Calculated properties

1. HCOOH(ads) → COOH(ads) + H(ads) on Mo(110) at a Cl precoverage of 8.9 nm⁻², supercell area of 1.12 nm²: optB88-vdW//rev-vdW-DF2 (remark: not checked against measurements; the layer rearranges into a higher form than its reference, and a lower one may exist) reaction energy with each species adsorbed separately 0.34 eV
2. reaction of adsorbed cyclo[C(C(C)(CH3))CHCHC(CH)CHCH] with adsorbed O to adsorbed cyclo[C(C(C)(CH3))CHCHC(C)CHCH] and OH on Ru(10-11): RPBE//rev-vdW-DF2 (remark: not checked against measurements) reaction energy with each species adsorbed separately 0.45 eV
3. amorphous SiO2 surface bearing 4.1 OH groups per nm², reaction [C2H3O2]* + AlMe3 → Me* + [C2H3O2]AlMe2 (AlMe3 = trimethylaluminium) at a full inhibitor layer of acetic acid (bound by AcOH + OH* → C2H3O2* + H2O; 3.4 per nm²), surface cell area 1.45 nm²: HSE06-D3(BJ)//r2SCAN+rVV10 (remark: not checked against measurements; one patch of a glass that a learned potential made; the slab has a lower form) ΔE_rxn (separated reactants → adsorbed products) -1.93 eV, ΔEr for non-interacting reactants going to non-interacting products -1.16 eV
4. clean W(110), reaction [C4H10O3P]H* + HfCp(NMe2)3 → [C4H10O3P]Hf(C5H5)(NMe2)2* + HNMe2 (HfCp(NMe2)3 = (cyclopentadienyl)tris(dimethylamido)hafnium) at a full inhibitor layer of butylphosphonic acid (bound by BuPO3H2 → PC4H10O3* + ½ H2; 5.4 per nm²), less one molecule per cell,, surface cell area 1.48 nm²: optB88-vdW//r2SCAN+rVV10 (remark: not checked against measurements; a product has no bond to the surface, and might desorb; the reference layer relaxed to a lower form; the separated products may be too high) ΔEr for non-interacting reactants going to non-interacting products 0.16 eV
5. Si(100)-(2×1), with one H on each dimer atom, reaction Hf(MeCp)2Me(OMe) → Hf(MeCp)2(OMe)* + Me* (opening one of the surface's Si-Si bonds; Hf(MeCp)2Me(OMe) = methoxo(methyl)bis(methylcyclopentadienyl)hafnium), 1.18 nm² cell: HSE06-D3(BJ)//r2SCAN+rVV10 (remark: not checked against measurements) ΔE_rxn (separated reactants → adsorbed products) -0.92 eV
6. H-terminated Ge(001)-(2×1) except at the reaction site, reaction GeH3* + H* → GeH2* + H2(g) (elimination from an adsorbed fragment; the group's H leaves with the other site's H) at the two atoms of one dimer (Ge-GeH3 and Ge-H), 2.56 nm² supercell: RPBE//r2SCAN+rVV10 (remark: not checked against measurements) reaction energy to infinitely separated products (best site among those sampled) 0.92 eV
7. amorphous Si3N4 with 4.3 NH2 and 4.3 NH per 100 Å² of surface, reaction GeH4 → GeH3* + H* (with the H going to the surface's N, opening one of the surface's Si-N bonds), surface cell area 1.16 nm²: r2SCAN+rVV10 (remark: not checked against measurements; its edge-sharing tetrahedra may be unusually reactive; one patch of a glass that a learned potential made; the slab has a lower form) ΔE_rxn (separated reactants → adsorbed products) -0.01 eV
8. the reaction Rh(chd)* → Rh* + chd* on Rh(111), chd: 1,3-cyclohexadiene: RPBE//rev-vdW-DF2 (remark: this method puts whole depositions too far uphill) reaction energy with each species adsorbed separately 0.85 eV